We ran rev-vdW-DF2 on Al(C2H5)2(dmap)* → Al(C2H5)2* + dmap* over the Al-terminated NiAl(100) slab (dmap: 1-dimethylamino-2-propoxide) (remark: this method missed its lab check) and found that its barrier height from the adsorbed reactant to the transition state is 0.39 eV and its transition-state energy referenced to the vapor-phase reactant is -1.92 eV. When Al(CH3)2I* → Al(CH3)2* + I* on the Al-terminated D0₂₃ ZrAl3(110) surface is calculated with optB88-vdW//rev-vdW-DF2 (remark: the same calculation in rev-vdW-DF2 missed its lab check), the barrier height from the adsorbed reactant to the transition state is 0.06 eV and the transition-state energy referenced to the vapor-phase reactant is -1.37 eV. When the reaction Ir(Me-amd)(CO)2* → Ir(Me-amd)(CO)* + CO* on Ir(111) precovered with 7.4 O per nm² (1.61 nm² cell, Me-amd: N,N'-dimethylacetamidinate) is calculated with optB88-vdW//rev-vdW-DF2 (remark: the same calculation in rev-vdW-DF2 missed its lab check on clean surfaces' barriers; the barrier may be too high, as the path starts above the reactants' lowest state), the barrier height from the adsorbed reactant to the transition state is 0.72 eV, the transition-state energy referenced to the vapor-phase reactant is -1.53 eV and the difference in gas-referenced transition-state energy between the covered and clean surfaces (covered − clean) is 1.68 eV. When the elementary step CH3OH* → CH3* + OH* on Rh(211) at an Cl precoverage of 5.6 nm⁻² (1.07 nm² of surface per periodic cell) is calculated with r2SCAN+rVV10//rev-vdW-DF2 (remark: the same calculation in rev-vdW-DF2 missed its lab check on clean surfaces' barriers; the slab's lower magnetic state isn't used), the barrier height from the adsorbed reactant to the transition state is 1.94 eV, the reverse E_a relative to isolated adsorbed products is 1.76 eV, the transition-state energy referenced to the vapor-phase reactant is 1.00 eV and the difference in gas-referenced transition-state energy between the covered and clean surfaces (covered − clean) is 0.53 eV. We ran RPBE//rev-vdW-DF2 on the elementary step AlH(CH3)2F* → Al(CH3)2F* + H* at the Al/Ru-terminated (110) surface of RuAl (remark: the saddle has no imaginary mode on a rigid slab; the saddle is mainly another motion than the bond's breaking) and found that its barrier height from the adsorbed reactant to the transition state is 0.01 eV. When the reaction H2* → 2 H* on Al-terminated Al3Ti(110) precovered with 11.4 Cl per nm² (1.4 nm² of surface per periodic cell) is calculated with r2SCAN+rVV10//rev-vdW-DF2 (remark: the same calculation in rev-vdW-DF2 missed its lab check on clean surfaces' barriers; the surface itself rearranges; an adsorbed state may be short-lived; the layer has a lower arrangement that the search missed; the barrier may be far too high, as the path may not begin at the reactant's lowest pose; may include a further rebuilding of the surface; a lower path may have been missed; DFT didn't follow the whole path), the barrier height from the adsorbed reactant to the transition state is 0.70 eV. When the surface reaction CF(ad) → C(ad) + F(ad) on Ru(0001) with coadsorbed iodine at 5.9 atoms/nm² (1.02 nm² of surface per periodic cell) is calculated with RPBE//rev-vdW-DF2, the barrier height from the adsorbed reactant to the transition state is 1.20 eV, the reverse E_a relative to isolated adsorbed products is 1.26 eV and the difference in gas-referenced transition-state energy between the covered and clean surfaces (covered − clean) is 0.75 eV. When the step SiH2Cl2* → SiH2Cl* + Cl* on Cl-precovered CsCl-type RuSi(110) (Ru/Si termination, 7.2 Cl nm⁻²) (0.97 nm² of surface per periodic cell) is calculated with rev-vdW-DF2 (remark: this method missed its lab check on clean surfaces' barriers; the layer rearranges into a higher form than its reference, and a lower one may exist; the saddle has no imaginary mode on a rigid slab; the surface itself rearranges; the saddle is mainly another motion than the bond's breaking), the barrier height from the adsorbed reactant to the transition state is 0.77 eV. We ran r2SCAN+rVV10//rev-vdW-DF2 on the surface reaction CH3OH(ads) → CH3(ads) + OH(ads) on CO-covered Mo(110) (7.1 CO per nm²) (1.12 nm² of surface per periodic cell) (remark: the same calculation in rev-vdW-DF2 missed its lab check on clean surfaces' barriers; a lower path, on which other bonds change too, may exist) and found that its barrier height from the adsorbed reactant to the transition state is 1.19 eV, its reverse E_a relative to isolated adsorbed products is 2.72 eV and its difference in gas-referenced transition-state energy between the covered and clean surfaces (covered − clean) is -0.27 eV. When the reaction SiH2Cl2* → SiHCl2* + H* on Co/Si-terminated CoSi(100) precovered with 1.9 (EtCp) per nm² (1.56 nm² cell) is calculated with rev-vdW-DF2 (remark: this method missed its lab check on clean surfaces' barriers; it may split as it lands), the barrier height from the adsorbed reactant to the transition state is 0.24 eV. We ran RPBE//rev-vdW-DF2 on the reaction TaHCp2* → TaCp2* + H* on N-terminated ε-TaN(10-11) (remark: an adsorbate's ring lies on the surface, and has nearly left its metal) and found that its barrier height from the adsorbed reactant to the transition state is 0.50 eV. When SiH3N(CH3)2(ads) → N(CH3)2(ads) + SiH3(ads) on Si-terminated MoSi2(112) (tetragonal phase) precovered with 6.5×10¹⁴ Br atoms/cm² (1.24 nm² of surface per periodic cell) is calculated with r2SCAN+rVV10//rev-vdW-DF2 (remark: the same calculation in rev-vdW-DF2 missed its lab check on clean surfaces' barriers; the surface itself rearranges; the layer rearranges into a higher form than its reference, and a lower one may exist; the layer has a lower arrangement that the search missed; the barrier may be too high, as the path starts above the reactants' lowest state), the barrier height from the adsorbed reactant to the transition state is 2.06 eV. We ran RPBE//rev-vdW-DF2 on O atom transfer from adsorbed CH3O to the Al-terminated Ni2Al3(10-11) surface, leaving CH3* and found that its barrier height from the adsorbed reactant to the transition state is 1.69 eV. We ran optB88-vdW//rev-vdW-DF2 on the reaction H2O* → OH* + H* on Si-terminated PtSi(011) (axes b < a < c) precovered with 15.8 Si per nm² (1.58 nm² cell) (remark: the same calculation in rev-vdW-DF2 missed its lab check on clean surfaces' barriers; the surface itself rearranges; the search may have missed a lower arrangement of the layer) and found that its barrier height from the adsorbed reactant to the transition state is 0.14 eV, its transition-state energy referenced to the vapor-phase reactant is -0.17 eV and its difference in gas-referenced transition-state energy between the covered and clean surfaces (covered − clean) is 0.01 eV. We ran RPBE//rev-vdW-DF2 on the elementary step CH2CNH* → CH2CN* + H* at the Co/Si-terminated (110) surface of CoSi2 and found that its barrier height from the adsorbed reactant to the transition state is 1.32 eV and its transition-state energy referenced to the vapor-phase reactant is -0.20 eV. When dissociation of adsorbed SiH3N(CH3)2 into adsorbed SiH2N(CH3)2 and adsorbed H on Ni-terminated δ-Ni2Si(100), axes ordered b < a < c, at a CH2CHCH2 precoverage of 2.9 nm⁻² (1.05 nm² of surface per periodic cell) is calculated with r2SCAN+rVV10//rev-vdW-DF2 (remark: the same calculation in rev-vdW-DF2 missed its lab check on clean surfaces' barriers; the layer rearranges into a higher form than its reference, and a lower one may exist; it may split as it lands; the top lies below the separated reactants or products), the barrier height from the adsorbed reactant to the transition state is -0.14 eV. We ran RPBE//rev-vdW-DF2 on AlH3(ads) → AlH2(ads) + H(ads) on Al/Cu-terminated θ-CuAl2(101) and found that its barrier height from the adsorbed reactant to the transition state is 0.23 eV and its transition-state energy referenced to the vapor-phase reactant is -0.95 eV. We ran optB88-vdW//rev-vdW-DF2 on the reaction C6H6* → cyclo[CCHCHCHCHCH]* + H* on Si-terminated Mo3Si(110) precovered with 17.7 Si per nm² (1.35 nm² cell) (remark: the same calculation in rev-vdW-DF2 missed its lab check on clean surfaces' barriers; the search may have missed a lower arrangement of the layer) and found that its barrier height from the adsorbed reactant to the transition state is 1.20 eV, its transition-state energy referenced to the vapor-phase reactant is 0.45 eV and its difference in gas-referenced transition-state energy between the covered and clean surfaces (covered − clean) is -0.03 eV. When the formation of SiH2Cl* and H* from SiH3Cl* on the Ni/Si-terminated NiSi(111) slab with Cl preadsorbed at an areal density of 6.9 nm⁻² (1.16 nm² of surface per periodic cell) is calculated with optB88-vdW//rev-vdW-DF2 (remark: the same calculation in rev-vdW-DF2 missed its lab check on clean surfaces' barriers), the barrier height from the adsorbed reactant to the transition state is 0.74 eV. When SiI3OCH3(ads) → CH3O(ads) + SiI3(ads) on ZrSi2(021) (Si termination, axis order c < a < b) is calculated with r2SCAN+rVV10//rev-vdW-DF2 (remark: the same calculation in rev-vdW-DF2 missed its lab check; the path may rise further; only an estimate, as no saddle converged; further bonds break past the saddle), the barrier height from the adsorbed reactant to the transition state is 0.22 eV and the transition-state energy referenced to the vapor-phase reactant is -0.59 eV. We ran rev-vdW-DF2 on SiHCl3* scission to SiCl3* + H* on Si-terminated IrSi (011) (axis convention b < a < c) precovered by 19.1 Ir nm⁻² (1.57 nm² of surface per periodic cell) (remark: this method missed its lab check on clean surfaces' barriers; the surface itself rearranges; it may split as it lands; further bonds break past the saddle) and found that its barrier height from the adsorbed reactant to the transition state is 0.31 eV. When the elementary step Hf(NH3)Cl3* → Hf(NH3)Cl2* + Cl* at the Hf/N-terminated (100) surface of HfN is calculated with optB88-vdW//rev-vdW-DF2 (remark: the same calculation in rev-vdW-DF2 missed its lab check), the barrier height from the adsorbed reactant to the transition state is 0.37 eV. We ran optB88-vdW//rev-vdW-DF2 on scission of surface-bound Zn(C2H5)2 into surface-bound Zn(C2H5) and C2H5 on Pt(111) (remark: the same calculation in rev-vdW-DF2 missed its lab check; it probably has a faster way to split; the saddle is mainly another motion than the bond's breaking) and found that its barrier height from the adsorbed reactant to the transition state is 0.03 eV and its transition-state energy referenced to the vapor-phase reactant is -1.62 eV. When Hf(CH3)2(ads) → Hf(CH2)(CH3)(ads) + H(ads) on HfSi(210) (Si termination, b < c < a setting) is calculated with rev-vdW-DF2 (remark: this method missed its lab check), the barrier height from the adsorbed reactant to the transition state is 1.03 eV.